[PET-OMat-S (machine-learned potential)] Nb4Ti in C2/m: shear modulus (VRH average) = 21.69 GPa, polycrystalline Young's modulus (Hill) = 62.13 GPa, Poisson's ratio (Hill) = 0.432, polycrystalline longitudinal sound velocity = 4.861 km/s, isotropic aggregate VS = 1.677 km/s, elastic-constant Debye temperature TD = 216.3 K
[rVV10] Mo3SnS5Te3 in P3m1: shear modulus (VRH average) = 21.13 GPa, polycrystalline Young's modulus (Hill) = 53.94 GPa, single-crystal elastic constant C11 = 127.9 GPa, single-crystal elastic constant C12 = 44.82 GPa, single-crystal elastic constant C13 = 10.43 GPa, single-crystal elastic constant C33 = 41.98 GPa
[PET-OMat-S (machine-learned potential)] Hf3SeS in Cmcm: shear modulus (VRH average) = 26.64 GPa, polycrystalline Young's modulus (Hill) = 65.23 GPa, Poisson's ratio (Hill) = 0.224, polycrystalline longitudinal sound velocity = 2.755 km/s, isotropic aggregate VS = 1.642 km/s, elastic-constant Debye temperature TD = 193.9 K
[PET-OMat-S (machine-learned potential)] Zr3La in P-6m2: shear modulus (VRH average) = 26.83 GPa, polycrystalline Young's modulus (Hill) = 70.29 GPa, single-crystal elastic constant C11 = 99.63 GPa, single-crystal elastic constant C12 = 47.67 GPa, single-crystal elastic constant C13 = 36.93 GPa, single-crystal elastic constant C33 = 112.3 GPa
[PBEsol] HfMg2O4 in C2/m: shear modulus (VRH average) = 61.73 GPa, polycrystalline Young's modulus (Hill) = 161.6 GPa, Poisson's ratio (Hill) = 0.309, polycrystalline longitudinal sound velocity = 6.397 km/s, isotropic aggregate VS = 3.364 km/s
[PET-OMat-S (machine-learned potential)] Zn2CuNiPd2Ti2 in P-4m2: shear modulus (VRH average) = 21.22 GPa, polycrystalline Young's modulus (Hill) = 60.65 GPa, single-crystal elastic constant C11 = 205.9 GPa, single-crystal elastic constant C12 = 78.51 GPa, single-crystal elastic constant C13 = 141.0 GPa, single-crystal elastic constant C33 = 143.0 GPa
[PET-MAD-S 1.6+D3(BJ) (machine-learned potential)] CsCN in Pmmn: shear modulus (VRH average) = 4.85 GPa, polycrystalline Young's modulus (Hill) = 12.99 GPa, Poisson's ratio (Hill) = 0.340, polycrystalline longitudinal sound velocity = 2.628 km/s, isotropic aggregate VS = 1.293 km/s, elastic-constant Debye temperature TD = 138.6 K
[SevenNet-l3i5 (machine-learned potential)] NbV2C in Cmcm: shear modulus (VRH average) = 70.27 GPa, polycrystalline Young's modulus (Hill) = 192.5 GPa, Poisson's ratio (Hill) = 0.369, polycrystalline longitudinal sound velocity = 6.801 km/s, isotropic aggregate VS = 3.094 km/s, elastic-constant Debye temperature TD = 457.4 K
[r2SCAN] FeAg2SiS4 in Fmm2: shear modulus (VRH average) = 19.93 GPa, polycrystalline Young's modulus (Hill) = 54.44 GPa, ω_max(Γ) of the simulation cell = 497.2 cm^-1, largest atomic spin magnetic moment = 3.369 μ_B, Poisson's ratio (Hill) = 0.366, polycrystalline longitudinal sound velocity = 4.689 km/s
[PET-OMAD-S (machine-learned potential)] CuPt6Mg in Fm-3m: shear modulus (VRH average) = 78.84 GPa, polycrystalline Young's modulus (Hill) = 210.0 GPa, single-crystal elastic constant C11 = 278.2 GPa, single-crystal elastic constant C12 = 173.0 GPa, single-crystal elastic constant C44 = 103.4 GPa, Poisson's ratio (Hill) = 0.332
[PET-OMAD-S (machine-learned potential)] AlGa4InN6 in P3m1: shear modulus (VRH average) = 90.21 GPa, polycrystalline Young's modulus (Hill) = 229.9 GPa, single-crystal elastic constant C11 = 296.0 GPa, single-crystal elastic constant C12 = 115.6 GPa, single-crystal elastic constant C13 = 89.03 GPa, single-crystal elastic constant C33 = 350.8 GPa
[PET-MAD-S 1.6 (machine-learned potential)] Sn2AuZr in P4/mmm: shear modulus (VRH average) = 37.29 GPa, polycrystalline Young's modulus (Hill) = 98.69 GPa, single-crystal elastic constant C11 = 124.0 GPa, single-crystal elastic constant C12 = 96.19 GPa, single-crystal elastic constant C13 = 61.73 GPa, single-crystal elastic constant C33 = 151.0 GPa
[PET-OMat-S (machine-learned potential)] Zr3Ti3Ge2P in P-62m: shear modulus (VRH average) = 83.48 GPa, polycrystalline Young's modulus (Hill) = 207.2 GPa, single-crystal elastic constant C11 = 237.5 GPa, single-crystal elastic constant C12 = 73.09 GPa, single-crystal elastic constant C13 = 93.72 GPa, single-crystal elastic constant C33 = 203.5 GPa
[PET-OMat-S (machine-learned potential)] Ga2Al2In3P7 in Imm2: shear modulus (VRH average) = 39.29 GPa, polycrystalline Young's modulus (Hill) = 99.26 GPa, ω_max(Γ) of the simulation cell = 421.4 cm^-1, mixing energy relative to Ga2Al5P7 and Ga2In5P7 in the Imm2 structure = 0.176 meV per atom, Poisson's ratio (Hill) = 0.263, empirical Vickers hardness estimate = 5.933 GPa
[SevenNet-0 (machine-learned potential)] W3Ir in Pm-3n: shear modulus (VRH average) = 78.40 GPa, polycrystalline Young's modulus (Hill) = 218.5 GPa, single-crystal elastic constant C11 = 560.0 GPa, single-crystal elastic constant C12 = 232.9 GPa, single-crystal elastic constant C44 = 45.55 GPa, Poisson's ratio (Hill) = 0.394
[PET-OMAD-S (machine-learned potential)] AlCdAsSe in R3m: shear modulus (VRH average) = 25.36 GPa, polycrystalline Young's modulus (Hill) = 66.50 GPa, single-crystal elastic constant C11 = 94.40 GPa, single-crystal elastic constant C12 = 39.54 GPa, single-crystal elastic constant C13 = 36.94 GPa, single-crystal elastic constant C33 = 114.1 GPa
[SevenNet-l3i5 (machine-learned potential)] ordered SnS0.2Se0.8 in I4/mmm: shear modulus (VRH average) = 20.71 GPa, polycrystalline Young's modulus (Hill) = 54.58 GPa, single-crystal elastic constant C11 = 77.67 GPa, single-crystal elastic constant C12 = 53.53 GPa, single-crystal elastic constant C13 = 18.34 GPa, single-crystal elastic constant C33 = 112.4 GPa
[SevenNet-l3i5 (machine-learned potential)] Cu3V in Fm-3m: shear modulus (VRH average) = 39.36 GPa, polycrystalline Young's modulus (Hill) = 108.8 GPa, Poisson's ratio (Hill) = 0.382
[MACE-MPA-0 (machine-learned potential)] Ba2PbV6O18 in C222: shear modulus (VRH average) = 17.95 GPa, polycrystalline Young's modulus (Hill) = 47.85 GPa, ω_max(Γ) of the simulation cell = 955.2 cm^-1, Poisson's ratio (Hill) = 0.333, polycrystalline longitudinal sound velocity = 4.207 km/s, isotropic aggregate VS = 2.104 km/s
[PET-MAD-S 1.6 (machine-learned potential)] AlGaBNAs2 in Cm: shear modulus (VRH average) = 60.09 GPa, polycrystalline Young's modulus (Hill) = 148.3 GPa, ω_max(Γ) of the simulation cell = 887.5 cm^-1, Poisson's ratio (Hill) = 0.234, polycrystalline longitudinal sound velocity = 6.033 km/s, isotropic aggregate VS = 3.555 km/s
[rigid-ion Morse (force field)] Zn8Sn3GeO16 in Cm: shear modulus (VRH average) = 49.89 GPa, polycrystalline Young's modulus (Hill) = 133.0 GPa, ω_max(Γ) of the simulation cell = 858.2 cm^-1, Poisson's ratio (Hill) = 0.333, polycrystalline longitudinal sound velocity = 5.537 km/s, isotropic aggregate VS = 2.771 km/s
[PET-MAD-S 1.6 (machine-learned potential)] Cu2InAlSe2S2 in P1: shear modulus (VRH average) = 26.02 GPa, polycrystalline Young's modulus (Hill) = 69.15 GPa, ω_max(Γ) of the simulation cell = 410.5 cm^-1, mixing energy relative to Cu2InAlS4 and Cu2InAlSe4 in the I-4 structure = 3.247 meV per atom, Poisson's ratio (Hill) = 0.329, polycrystalline longitudinal sound velocity = 4.620 km/s
[PET-OMAD-S (machine-learned potential)] W2Ru3Ir3 in Amm2: shear modulus (VRH average) = 178.4 GPa, polycrystalline Young's modulus (Hill) = 454.9 GPa, Poisson's ratio (Hill) = 0.275, polycrystalline longitudinal sound velocity = 5.587 km/s, isotropic aggregate VS = 3.114 km/s, elastic-constant Debye temperature TD = 427.6 K
[SevenNet-0 (machine-learned potential)] In6Cd2Sr2O12Te in Fmm2: shear modulus (VRH average) = 12.56 GPa, polycrystalline Young's modulus (Hill) = 34.97 GPa, ω_max(Γ) of the simulation cell = 601.2 cm^-1, Poisson's ratio (Hill) = 0.393, polycrystalline longitudinal sound velocity = 3.954 km/s, isotropic aggregate VS = 1.663 km/s